Calculations on a regular Si-O bond near the interface of SiO2 on Si0.75Ge0.25(001) strained to Si (0.6 Å into the Si0.75Ge0.25 from interface 1, total charge 0, reaction: Si-O + H2 → Si-H + H-O) with RPBE (remark: one path at one site in one model; not checked against measurements) yield an energy of the transition state relative to the neutral site alone and H2 in the gas of 2.79 eV and an energy of the final state relative to the neutral site alone and H2 in the gas of 2.27 eV.

Calculations on polar orthorhombic (Pca2_1) Hf0.5Zr0.5O2, W on 12.5% of cation sites, compensating cation vacancies on 6.25% of cation sites (zero stress, single Zr14Hf12W4O64 SQS, single domain, axis 1 ∥ long axis, axis 3 ∥ P (fluorite reference)) with DFT-PBEsol (remark: not checked against measurements; the polar phase is strongly distorted) yield a piezoelectric constant e31 of -1.50 C/m², a piezoelectric constant e32 of -0.80 C/m², a piezoelectric constant e15 of -0.24 C/m² and a piezoelectric constant e24 of 0.21 C/m².

Calculations on the reaction Ta((CH3)3CN)(N(CH3)2)* → Ta((CH3)3CN)* + N(CH3)2* on Al-terminated Al3Ta(110) with harmonic transition-state theory on optB88-vdW//rev-vdW-DF2 (remark: the same calculation in rev-vdW-DF2 missed its lab check on barriers; an earlier saddle may be higher) yield a log10 of the forward rate constant in s⁻¹ (200 °C) of 1.5, a log10 of the forward rate constant in s⁻¹ (300 °C) of 3.5, a log10 of the forward rate constant in s⁻¹ (400 °C) of 4.8 and a log10 of the backward rate constant in s⁻¹ (300 °C, per site at unit coverages) of 9.5.

With RPBE ΔSCF on r²SCAN+rVV10 geometries, we obtain for a surface Ti atom (bonded to 8 Si, and to I of the adsorbate; 0.1 Å above the adsorbate-free surface's top heavy atom; one of 2 alike) beside reacted SiH2I2 (split into SiH2 (on Si and Ti) and 2 × I (on Ti)) on bare C54-TiSi2(001) (coverage 0.64 per nm²) (remark: its lab check passed, but had no case like this; the thin slab distorts; the surface is metastable, as it has a lower form; other products may be lower) a core-level Ti 2p3/2 binding-energy shift (relative to the substrate's own line) of 0.65 eV.

With DFT-HSE06, we obtain for a near-interface O vacancy with 2 N substituted for 2 O beside it, for amorphous SiO2 on amorphous InGaZnO4 (at a depth of 0.8 Å in amorphous InGaZnO4 from interface 1) (remark: one site in one model; a metastable level; includes a wider rearrangement of the stack; this method missed its lab check) a transition level above valence band of amorphous InGaZnO4 (+1/0) of 1.26 eV.

Calculations on 3C-SiC (space group F-43m) doped with 1.5×10²¹ cm⁻³ Sb occupying 3.12% of the Si sites (non-SOC calculation, ordered array of neutral impurities, host at its undoped r2SCAN lattice constants) with TASK on r²SCAN geometries (remark: not checked against measurements) yield a number of free electrons per dopant of 1.

Calculations on an N atom (in C2H6N; bonded to 2 C, and to 2 Ga of the surface) of the adsorbed product of the step SiMe3(NMe2) → SiMe3* + NMe2* on pristine β-Ga2O3(010) (adsorption density 0.73 nm⁻²) with PBEsol ΔSCF on r²SCAN+rVV10 geometries (remark: not checked against measurements; the surface is metastable, as it has a lower form; the product may have lower forms) yield a core-level N 1s binding-energy shift (relative to N bonded to 2 C and Si in gaseous SiMe3(NMe2)) of 1.18 eV.

Calculations on the gas-phase dissociation GeF4(thf)⁺ (in loosely held pieces) → GeF4⁺ + THF (thf: tetrahydrofuran) with ωB97M-V//ωB97X-D3(BJ) (remark: not checked against measurements) yield a dissociation energy at 0 K of 5.66 eV.

With HSE06 on r²SCAN geometries, we obtain for a Ga atom (bonded to 5 O; 3.66 Å from the defect) at an O vacancy (charge +2; the missing O was bonded to 3 In; nearest metals In at 2.3 Å, In at 2.4 Å, In at 2.7 Å, Ga at 3.0 Å and Zn at 3.1 Å) in amorphous In-Ga-Zn oxide (In:Ga:Zn = 4:2:3) (remark: such values missed their lab check; a learned potential made the glass; includes a lasting rearrangement of the glass) a quadrupole coupling C_Q of ⁷¹Ga of 7.4 MHz.

With B3LYP-D4/C-PCM, we obtain for the second intermediate in the aqueous cleavage of the Ge-O bond of GeCl3-OGeH3 (a cluster model of GeO2) by F⁻ (3 further explicit waters, etchant at 1 mol/L, associative path; at this point: adduct) a Ge-O distance (bond to the leaving group) of 1.834 Å, a Ge-F distance (new bond) of 1.844 Å and an angle between the new bond and the bond to the leaving group of 91 degrees.

Calculations on an isolated neutral O–Ne atom pair (energies in the center-of-mass system, classical scattering by the repulsive branch of the lowest state identified) with scalar-relativistic ωB97M-V (remark: not checked against measurements) yield a momentum-transfer cross section (at 100 eV) of 1.49 Å², a momentum-transfer cross section (at 300 eV) of 0.816 Å², a momentum-transfer cross section (at 1000 eV) of 0.354 Å² and a momentum-transfer cross section (at 3000 eV) of 0.127 Å².

With CCSD(T)//ωB97X-D3(BJ), we obtain for the reaction BCl2(NCO)(g) + e⁻ → BCl(NCO)(g) + Cl⁻(g) (remark: not checked against measurements) a thermochemical threshold energy at 0 K of 1.54 eV.